[GGA-PBEsol] Hf4CN3 [R-3m], neutral Hf vacancy (next to 6 N), 32-atom cell: DOS within ~0.4 eV of E_F = 0.229 states/eV per atom
[PET-OMAD-S (machine-learned potential)] ordered Mg0.5Zn0.5O [Ama2, orthorhombic], Ga(Zn) center (site 1 of 2), substitution level 1/8: substitution energy = 0.0 eV
[PBE+D3] AlBP2 [C2/m]: DOS within ~0.2 eV of E_F = 0.071 states/eV per atom
[GGA-PBEsol] WSiGe(0001) slab [P3212, trigonal], 6.7 Å thin film: workfunction = 4.4 eV